- Pt3Al (I4/mcm), Mn substituting for Al, 1 in 8: GGA-PBEsol (remark: doubtful: the cell's symmetry or starting geometry may have kept it from a lower structure) average DOS within approximately ±0.4 eV of the Fermi level 0.622 states/eV per atom, spin polarisation in the vicinity of the Fermi level 9.64 %
- W2Ru2CoPdSi6 (Fmm2): LDA average DOS within approximately ±0.4 eV of the Fermi level 0.368 states/eV per atom
- BaPdSi3 (I4mm), Bi atom occupying a Si lattice site (5-fold site), 1 in every 15 substituted: HSE average DOS within approximately ±0.4 eV of the Fermi level 0.283 states/eV per atom
- Mg3Pd2Ag3 (P-62m): optB88-vdW average DOS within approximately ±0.4 eV of the Fermi level 0.320 states/eV per atom
- LaIr3Pt2 (P6/mmm), neutral vacant La site, supercell of 36 atoms: GGA-PBEsol average DOS within approximately ±0.4 eV of the Fermi level 0.923 states/eV per atom
- Nb3In (Pm-3n), Mn atom occupying a Nb lattice site, 1 in every 24 substituted: r2SCAN+rVV10 average DOS within approximately ±0.4 eV of the Fermi level 1.060 states/eV per atom, spin polarisation in the vicinity of the Fermi level -4.52 %, M_tot per cell 4.252 μB, maximum spin magnetic moment on a single atom 3.919 μB
- Ta5Nb4 (Fmmm): r2SCAN+D3(BJ) average DOS within approximately ±0.4 eV of the Fermi level 1.270 states/eV per atom
- Ag4Cu3 (R-3m), neutral N interstitial, 28-atom cell: GGA-PBEsol average DOS within approximately ±0.4 eV of the Fermi level 0.304 states/eV per atom